Computed values

- Mn3Na6Si2O10 (P1): r2SCAN+U magnetization allowing for noncollinear spins 0.04 T, net moment per magnetic atom from an unconstrained noncollinear calculation 0.30 Bohr magnetons
- TiCrCaSrO6 (Pc): r2SCAN+U modulus of rigidity (G) 104 GPa, Young's modulus E 263 GPa
- GaMn2TiC2 (P63/mmc): r²SCAN maximum on-site magnetic moment 2.25 Bohr magnetons, magnetization 0.00 T, abs(P(EF)) 0.00 %, energetic preference for ferromagnetism over the lowest-lying alternative ordering -34 meV per magnetic atom
- ZnTc2Si3 (Amm2): r²SCAN bulk modulus B0 219 GPa